Within r2SCAN, tetragonal CCa3Cu2N4 [#115] is found to have a volume of 14.6 Å³/atom.

clinopyroxene CaGe2O6Zn [#15] was studied in r2SCAN, where its density-of-states mass of the electrons equals 0.36 mₑ, its electron mass in the lightest direction equals 0.35 mₑ, its electron mass in the heaviest direction equals 0.38 mₑ, its electrons' distance to the next band at their edge equals 2.37 eV, its density-of-states mass of the holes equals 8.41 mₑ and its hole mass in the lightest direction equals 2.33 mₑ.

hexagonal Cl3FInK [#174] was studied in r2SCAN, where its net magnetic moment equals 0.00 μB/atom.

Within r2SCAN, hexagonal Ni9P5Sr [#194] is found to have a net magnetic moment of 0.00 μB/atom.